Computed values

| Formula | Method | Remark | ΔE_seg (reference: most stable solute site in bulk Ir, negative = segregation favored) [eV] |
|---|---|---|---|
| Mn diffusion along the Σ11 (113)[1-10] symmetric tilt grain boundary in fcc Ir | RPBE | the same calculation in r2SCAN missed its lab check | -0.07 |